Formula  Symmetry  Case  Theory  Remark  Result  expt.
Ti₃Nb₂  I4/mmm  -  PET-MAD-S 1.6 (machine-learned potential)  -  second-order elastic constant C11 102.7 GPa; second-order elastic constant C12 133.4 GPa; second-order elastic constant C13 88.81 GPa; second-order elastic constant C33 153.1 GPa; second-order elastic constant C44 13.22 GPa  -
TaRu₂Ge  -  film with its surfaces parallel to the (100) planes, ~8 Å thick, indexed on the ordered crystal's axes, outermost Ru replaced by Cu  HSE12  -  workfunction 4.26 eV  -
Ir₄ZnSn₇  Fd3̄m  far configuration  optB88-vdW  doubtful  density of electronic states g(E) within roughly 0.4 eV on either side of the Fermi level 0.528 states/eV per atom  -
Sr₂Si (distrontium silicide)  Pnma  -  rSCAN  -  calculated minimum direct band gap 0.543 eV  -
KYIn₂I₆  R3  S on the I site (2-fold site), 1 of 18 replaced  DFT-HSE06  -  a-axis lattice constant 8.627 angstrom; cell parameter along the c axis 22.59 angstrom; mean shortest interatomic distance from the doping site 2.503 angstrom; ΔV_atom/V_atom -3.116 %  -
Mg4ScRh5  P4/mmm  (110) surface, 6.6 Å film  DFT-r2SCAN  -  workfunction 4.32 eV  -
Ca₃Pt₂Ga₉  C2/m  neutral Ca-site vacancy (12-fold site), 28-atom supercell, referenced to the pure elements  DFT-r2SCAN  -  energy of formation 2.28 eV  -
Zn₂STe  R3m  -  DFT-PBEsol  -  calculated energy gap 0.30 eV  ZnS0.5Te0.5 (alloy): band gap 2.36 eV
Co2AuCuSn4  P-3m1  (11-20) surface, 10.1 Å film  DFT-r2SCAN  -  density of electronic states g(E) within roughly 0.2 eV on either side of the Fermi level 0.656 states/eV per atom  -
K₂Zn₃O₄  C2/c  N on the O site (site 1 of 2), 1 of 16 replaced  DD-PBE0  -  calculated highest occupied to lowest unoccupied eigenvalue gap 3.087 eV; total spin moment per cell 1 μB; largest local spin magnetic moment μ_spin 0.637 μB  -
TiRuCoAl  F-43m  (110) surface, 4.2 Å film  DFT-r2SCAN  -  workfunction 4.59 eV  -
CoCuIn  Cmcm  Pt substituting for Co, 1 in 8  DFT-PBEsol  -  density of electronic states g(E) within roughly 0.4 eV on either side of the Fermi level 0.721 states/eV per atom; spin polarization near the Fermi level -4.88 %; total spin moment per cell 0.816 μB; largest local spin magnetic moment μ_spin 1.380 μB  -
InCr₄CoSe₈  F4̄3m  -  DFT-HSE06  -  density of electronic states g(E) within roughly 0.4 eV on either side of the Fermi level 0.224 states/eV per atom; spin polarization near the Fermi level 87.74 %; largest local spin magnetic moment μ_spin 3.181 μB  -
Sc₃RuPt₂  -  film with its surfaces parallel to the (101̄0) planes, parent-cubic {211} orientation, thickness of about 12 Å, with replacement of the outermost platinum by iridium  DFT-PBEsol  -  average nearest-neighbour interatomic distance 2.668 angstrom; thickness between the outermost atoms 10.43 angstrom; d_NN between a substituted site and the rest of the film 2.502 angstrom  -
RuCoGa₂(110) surface  Fm3̄m  6.2 Å thick film  HSE12s  -  workfunction 4.72 eV  -
CdHg2ZnS4  I-42m  Cu substituting for Zn, 1 in 4  DFT (LDA)  doubtful: it includes the strain energy of another functional's geometry  ΔE_sub 1.64 eV  -
B-Nb2O5  C2/c  Zn substituting for Nb, 1 in 8  r2SCAN-L  -  total spin moment per cell 3 μB; largest local spin magnetic moment μ_spin 1.021 μB  -
FePtPdNi5  P4/mmm  Co substituting for Fe, 1 in 4  DFT-PBEsol  -  density of electronic states g(E) within roughly 0.4 eV on either side of the Fermi level 1.216 states/eV per atom; spin polarization near the Fermi level -47.63 %; total spin moment per cell 25 μB; largest local spin magnetic moment μ_spin 2.869 μB  -
Ag₄Sn₂Se₅(101̄1) surface  R3̄m  3.6 Å thick film  DFT-HSE06  -  calculated energy gap 0.00 eV  -
TaRuCoGa(110) surface  F4̄3m  4.3 Å thick film  DFT-HSE06  doubtful  workfunction 4.32 eV  -
Co₆Al₅Ge  Cmmm  -  DFT-HSE06  -  calculated energy gap 0.00 eV  -
In₅AlN₅As  P1  Zn on the In site (site 3 of 5), 1 of 10 replaced  DFT-PBEsol  -  ΔE_sub 0.44 eV  -
CdInSbS(112̄0) surface  R3m  4.4 Å thick film  TM  doubtful: it includes the strain energy of another functional's geometry  E_surf 0.33 J/m2  -
Ti2TaNbN4  I4/mmm  C substituting for N (next to 1 Nb, 1 Ta and 4 Ti), 1 in 20  TM  doubtful: it includes the strain energy of another functional's geometry  ΔE_sub 1.06 eV  -
ZnCd5Se3Te2S  Pm  -  Stillinger-Weber (force field)  -  polycrystalline transverse sound velocity 2.229 km/s; elastic-constant Debye temperature T_D 242.6 K  -
WMo₃Se₈  Cm  -  rev-vdW-DF2  -  calculated energy gap 0.85 eV  -
Co₃TlInO₈  Cm  -  PET-OMat-S (machine-learned potential)  -  polycrystalline transverse sound velocity 2.824 km/s; elastic-constant Debye temperature T_D 423.0 K  -
In₂GaAlNP₃  Cm  -  DFT-PBEsol  -  volume per atom 20.2 A^3/atom  -
Mg2GeO4  Fd-3m  H substituting for O, 1 in 32  SCAN  -  total spin moment per cell 1 μB; largest local spin magnetic moment μ_spin 0.329 μB  -
YCuF₆  R3̄  Cd on the Cu site, 1 of 4 replaced  DFT-PBEsol  doubtful: the moment doesn't fit the electron count, so bands are partly filled on this k-mesh  total spin moment per cell 6.573 μB; largest local spin magnetic moment μ_spin 1.113 μB  -
ilmenite-type ZnSnO3  R-3  As substituting for Zn, 1 in 8  r2SCAN+rVV10  -  ΔE_sub 3.97 eV  -
Y₅N  R3̄m  -  DFT-PBEsol  -  formation enthalpy -0.58 eV/atom  -